First-principles data

formula & space group & system & theory & remark & result & experimental value \\
\hline
wurtzite boron nitride & - & (11-20) in-plane biaxial strain of -0.8% & GGA-PBEsol & - & hole eff. mass (directional harmonic avg.) 0.691 m_0; polycrystalline shear modulus in the Voigt-Reuss-Hill approximation 398.2 GPa; VRH-averaged elastic modulus E 900.3 GPa; ΔE vs. the undeformed cell 2.524 meV/atom; avg. in-plane stress (+ = tension) -8.508 GPa & unstrained BN (cubic (c-BN), F-43m): shear modulus = 405 GPa; unstrained BN (phase not stated): Young's modulus = 33.9 GPa (ceramic, 296 K, hot-pressed, perpendicular orientation) \\
zinc blende ZnTe & - & under 1 GPa & DFT-LDA & - & hole eff. mass (directional harmonic avg.) 0.188 m_0 & ZnTe (zinc blende, F-43m) at ambient pressure: hole mass = 0.6 m_e (single value) \\
GaAl2P3 & I-4m2 & uniaxial [001] strain of +1.6% & GGA-PBEsol & - & hole eff. mass (directional harmonic avg.) 0.301 m_0; ΔE vs. the undeformed cell 1.406 meV/atom; σ (uniaxial, tension positive) 1.441 GPa & - \\
Ba2MoWO8 & I-4 & - & DFT-LDA & doubtful & hole eff. mass (directional harmonic avg.) 2.724 m_0 & - \\
GaScInN3 & I4mm & - & r2SCAN meta-GGA & doubtful & hole eff. mass (directional harmonic avg.) 0.590 m_0 & - \\
2H delafossite copper(I) gallium oxide & - & - & DFT-LDA & doubtful & hole eff. mass (directional harmonic avg.) 3.331 m_0 & - \\
Ga2AlPAs2 & I-4m2 & - & WC & - & hole eff. mass (directional harmonic avg.) 0.167 m_0 & - \\
Ge2STe & R3m & +0.5% biaxial strain in the (0001) plane & rev-vdW-DF2 & doubtful & hole eff. mass (directional harmonic avg.) 0.222 m_0 & - \\
rock salt strontium monosulfide & - & uniaxial strain ∥ [111]: +2.4%, transverse dimensions constant & r2SCAN meta-GGA & - & hole eff. mass (directional harmonic avg.) 0.576 m_0 & - \\
MgZnF4 & I41md & - & GLLB-SC & doubtful & hole eff. mass (directional harmonic avg.) 2.952 m_0 & - \\
smithsonite (zinc(II) carbonate) & - & - & GGA-PBE & - & hole eff. mass (directional harmonic avg.) 1.762 m_0 & - \\
argutite (germanium oxide) & - & under 8 GPa & GGA-PBE & - & hole eff. mass (directional harmonic avg.) 1.290 m_0 & - \\
rock salt strontium monoselenide & Fm-3m & uniaxial [001] strain of +1.5% & GGA-PBE & - & hole eff. mass (directional harmonic avg.) 0.424 m_0; ΔE vs. the undeformed cell 1.910 meV/atom; σ (uniaxial, tension positive) 1.262 GPa & - \\
c-boron monoarsenide & - & (111) in-plane biaxial strain of -2.4% & GGA-PBEsol & - & hole eff. mass (directional harmonic avg.) 0.238 m_0; ΔE vs. the undeformed cell 20.10 meV/atom; avg. in-plane stress (+ = tension) -9.949 GPa & - \\
LiPN2 & I-42d & uniaxial [100] strain of +1% & GGA-PBEsol & doubtful & hole eff. mass (directional harmonic avg.) 1.192 m_0 & - \\
SrAlGeH & P3m1 & (0001) in-plane biaxial strain of -1% & GGA-PBEsol & - & hole eff. mass (directional harmonic avg.) 0.588 m_0; polycrystalline shear modulus in the Voigt-Reuss-Hill approximation 43.31 GPa; VRH-averaged elastic modulus E 103.3 GPa; stiffness matrix element C11 152.8 GPa; stiffness matrix element C12 43.46 GPa & - \\